GGA-PBEsol run on P, sheet, +0.8% uniaxial strain along a shortest lattice vector finished: transverse strain in the plane = -0.803 %